Calculated properties

[r²SCAN] LaFe4Si4 in I4/m: universal anisotropy index = 0.72
[r²SCAN] Y5Al in P4/mmm: universal anisotropy index = 1.3
[r²SCAN] Hf2Cr3Fe in C2/m: universal anisotropy index = 0.95
[r²SCAN] Y2MgZn in P4/mmm: universal anisotropy index = 1.4
[r²SCAN] WFe2Ni in P4/mmm: universal anisotropy index = 11
[r²SCAN] VCoRuSi in F-43m: universal anisotropy index = 0.42
[r²SCAN] RhPd7 in Fm-3m: universal anisotropy index = 0.65
[r²SCAN] Ba2Zn3In4Al in P-4m2: universal anisotropy index = 0.33